Computed values

| compound | symmetry | functional | magnitude of ms(Mn) with SOC [μ_B] | total spin magnetic moment with spin-orbit coupling [μB per formula unit] |
|---|---|---|---|---|
| K6Na2MnW6O24·12H2O | R-3m | r²SCAN+U | 2.74 | 3.00 |